Simulation summary

BaZnOTe (P63mc) by r2SCAN+rVV10 → effective mass of holes in the a–b plane 0.55 m_e, hole effective mass along the c axis 3.8 m_e
lithium cobalt gallium oxide Li3CoGa3O8 (R-3m) by r2SCAN+U → effective mass of holes in the a–b plane 1.7 m_e, hole effective mass along the c axis 5.7 m_e
C9H14AgN5S3 (P63/m) by r2SCAN+rVV10 → effective mass of holes in the a–b plane 8.6 m_e, hole effective mass along the c axis 3.9 m_e
C10H8ClN3O4 (P-1) by r2SCAN+rVV10 → effective hole mass at 10 degrees from the direction perpendicular to the a–c plane 1.7 m_e, hole mass 5° off the a-axis 6.8 m_e
barium silver tantalum selenide BaAgTaSe4 (P21/m) by r2SCAN+rVV10 → effective hole mass m_h along the reciprocal axis a* 0.84 m_e, effective hole mass parallel to b 1.2 m_e, hole effective mass along the c axis 3.5 m_e
Ba(AsF6)2 (P1) by r2SCAN+rVV10 → hole effective mass at 7 degrees from the crystallographic c direction 18 m_e
sodium copper magnesium fluoride Na2CuMgF6 (P21/c) by DFT-r2SCAN → effective hole mass parallel to b 10 m_e, m_h* (∥ a) 40 m_e
Ba2PoF8 (Imm2) by DFT-r2SCAN → effective hole mass parallel to b 2.7 m_e, m_h* (∥ a) 3.9 m_e, hole effective mass along the c axis 6.0 m_e
Na2InSbSe4 (P2/m) by r2SCAN+rVV10 → effective hole mass parallel to b 0.39 m_e, hole effective mass at 6 degrees from the direction perpendicular to the bc plane 0.66 m_e, hole effective mass at 6 degrees from the crystallographic c direction 3.7 m_e
LiSr2CoN2 (P42/mnm) by DFT-r2SCAN → effective mass of holes in the a–b plane 5.7 m_e, hole effective mass along the c axis 20 m_e
C14H13ClO4 (P-1) by r2SCAN+rVV10 → effective mass of holes at 18° to the b-axis 4.6 m_e, effective hole mass 6° away from the [1−11] direction 16 m_e, hole effective mass at 18 degrees from the direction perpendicular to the bc plane 32 m_e
K3I2Br (P-3m1) by r2SCAN+rVV10 → effective mass of holes in the a–b plane 1.8 m_e, hole effective mass along the c axis 30 m_e
CdZnSi2As4 (I-4) by DFT-r2SCAN → effective mass of holes in the a–b plane 0.47 m_e, hole effective mass along the c axis 0.35 m_e
potassium thallium iodide K4TlI5 (I4/m) by r2SCAN+rVV10 → effective mass of holes in the a–b plane 14 m_e, hole effective mass along the c axis 0.32 m_e
Rb2Zn(N3)4 (Pca21) by DFT-r2SCAN → hole effective mass along the c axis 13 m_e, m_h* (∥ a) 31 m_e
RbHo(SO4)2 (P-3) by DFT-r2SCAN → effective mass of holes in the a–b plane 7.8 m_e, hole effective mass along the c axis 18 m_e
rubidium beryllium bromide Rb4BeBr6 (Cm) by r2SCAN+rVV10 → effective hole mass parallel to b 6.8 m_e, m*_h (∥ [10−1]) 7.0 m_e, effective hole mass 21° away from the [101] direction 25 m_e
C5H7Cl2NO2 (P21/c) by r2SCAN+rVV10 → hole mass 12° off the a-axis 3.1 m_e, effective mass of holes at 12° to the ab-plane normal 9.1 m_e, effective hole mass parallel to b 18 m_e
sodium lithium sulfide NaLiS (Pnma) by DFT-r2SCAN → m_h* (∥ a) 0.83 m_e, hole effective mass along the c axis 2.2 m_e, effective hole mass parallel to b 3.5 m_e
C14H12O4S (Cc) by r2SCAN+rVV10 → effective hole mass 11° away from the [101] direction 7.0 m_e, hole mass 22° off the a-axis 8.7 m_e, effective hole mass parallel to b 46 m_e
CsNaFeO3 (Cmcm) by r2SCAN+U → hole effective mass along the c axis 2.6 m_e, effective hole mass parallel to b 12 m_e, m_h* (∥ a) 41 m_e
potassium yttrium uranium sulfide K4Y3US8 (R-3m) by r2SCAN+rVV10 → effective mass of holes in the a–b plane 24 m_e
CsTl(BH4)2 (R-3m) by DFT-r2SCAN → effective mass of holes in the a–b plane 2.0 m_e, hole effective mass along the c axis 6.8 m_e
GaSiSe3 (C2/m) by r2SCAN+rVV10 → effective hole mass parallel to b 0.62 m_e, hole mass 9° off the a-axis 0.86 m_e, effective mass of holes at 9° to the ab-plane normal 1.6 m_e